compound & space group & method & remark & net magnetic moment [μB/atom] \\
\hline
Li9Fe6Cr(PO4)8 & Pm & r²SCAN+U & the magnetic order is undecided & 0.1 \\
MnAlSi$_2$ & P2$_1$/m & r2SCAN meta-GGA & the magnetic order is undecided & 0.5 \\
Tl$_2$InTaS$_5$ & Pnma & r2SCAN meta-GGA & - & 0.0 \\
CoF2 & P-31m & HSE06 hybrid DFT & - & 0.3 \\